addition of H₂O to aqueous [Ge(OH)₄] with loss of H⁺ to form [Ge(OH)₅]⁻ by ωB97M-V/C-PCM//B3LYP-D4 with no outer waters and a literature proton hydration energy (remark: the same calculation in ωB97M-V/SMD missed its lab check) -> pKa (25 °C) 11.2
acid dissociation [Si(H₂SiO₄)(OH)₃]⁻ ⇌ [SiO(H₂SiO₄)(OH)₂]²⁻ + H⁺ in aqueous solution, ligand, in any protonation state: silicate by ωB97M-V/SMD//B3LYP-D4 with 12 explicit outer waters plus a DLPNO-CCSD(T) correction found without them (remark: the same calculation in ωB97M-V/SMD missed its lab check; the method's mean absolute error on like measurements is 1.9 log units) -> pKa (25 °C) 12.8
ionization of [Hf(H₃SiO₄)(OH)₃(H₂O)₂] in water to its conjugate base [Hf(H₃SiO₄)(OH)₄(H₂O)]⁻ and H⁺, ligand, in any protonation state: silicate by ωB97M-V/C-PCM//B3LYP-D4 with no outer waters and a literature proton hydration energy (remark: the same calculation in ωB97M-V/SMD missed its lab check) -> pKa (25 °C) 5.7
reaction [Fe(NH₂OH)(H₂O)₅]³⁺ ⇌ [Fe(NH₂O)(H₂O)₅]²⁺ + H⁺ in aqueous solution, ligand, in any protonation state: hydroxylamine by PBE0-D3(BJ)/SMD//B3LYP-D4 with no outer waters and a literature proton hydration energy (remark: the same calculation in ωB97M-V/SMD missed its lab check; the method's mean absolute error on like measurements is 4.1 log units; a ligand is largely a radical, so the oxidation state is only formal) -> pKa (25 °C) -8.1
[MnF(H₂O)₅]²⁺(aq) ⇌ [MnF(OH)(H₂O)₄]⁺(aq) + H⁺(aq) by r2SCAN-D4/SMD//B3LYP-D4 with 12 explicit outer waters (remark: the same calculation in ωB97M-V/SMD missed its lab check; the method's mean absolute error on like measurements is 2.6 log units) -> pKa (25 °C) -2.8
[In(H₃SiO₄)(H₂O)₅]²⁺(aq) ⇌ [In(H₃SiO₄)(OH)(H₂O)₄]⁺(aq) + H⁺(aq), ligand, in any protonation state: silicate by PBE0-D3(BJ)/SMD//B3LYP-D4 with no outer waters and a literature proton hydration energy (remark: the same calculation in ωB97M-V/SMD missed its lab check; the method's mean absolute error on like measurements is 4.1 log units) -> pKa (25 °C) 2.7
dissociation of [Ca(HO₂)(H₂O)₆]⁺ into [Ca(HO₂)(OH)(H₂O)₅] and H⁺ in aqueous solution, ligand, in any protonation state: peroxide by r2SCAN-D4/SMD//B3LYP-D4 with no outer waters and a literature proton hydration energy (remark: the same calculation in ωB97M-V/SMD missed its lab check; the method's mean absolute error on like measurements is 4.0 log units) -> pKa (25 °C) 16.3
CH₂N₄(aq) ⇌ H⁺(aq) + CHN₄⁻(aq), ligand, in any protonation state: tetrazolate by r2SCAN-D4/SMD//B3LYP-D4 with 12 explicit outer waters (remark: the method's mean absolute error on like measurements is 2.0 log units) -> pKa (25 °C) 3.2
ionization of [SnCl(OH)₃(H₂O)₂] in water to its conjugate base [SnCl(OH)₄(H₂O)]⁻ and H⁺ by r2SCAN-D4/SMD//B3LYP-D4 with 12 explicit outer waters (remark: the same calculation in ωB97M-V/SMD missed its lab check; the method's mean absolute error on like measurements is 2.6 log units) -> pKa (25 °C) 5.2
ionization of [MoO₂(H₂PO₄)₂(H₂O)₂] in water to its conjugate base [MoO₂(H₂PO₄)₂(OH)(H₂O)]⁻ and H⁺, ligand, in any protonation state: phosphate by PBE0-D3(BJ)/SMD//B3LYP-D4 with no outer waters and a literature proton hydration energy (remark: the same calculation in ωB97M-V/SMD missed its lab check; the method's mean absolute error on like measurements is 4.1 log units) -> pKa (25 °C) -3.6
the aqueous equilibrium [Ni(NH3)3(H2O)3]²⁺ ⇌ [Ni(NH3)3(OH)(H2O)2]⁺ + H⁺ by ωB97M-V/C-PCM//B3LYP-D4 with no outer waters and a literature proton hydration energy (remark: the same calculation in ωB97M-V/SMD missed its lab check) -> pKa (25 °C) 10.8
reaction [Y(H₂O)₈]³⁺ ⇌ [Y(OH)(H₂O)₇]²⁺ + H⁺ in aqueous solution by ωB97M-V/SMD//B3LYP-D4 with 12 explicit outer waters plus a DLPNO-CCSD(T) correction found without them (remark: the same calculation in ωB97M-V/SMD missed its lab check; the method's mean absolute error on like measurements is 1.9 log units) -> pKa (25 °C) 6.2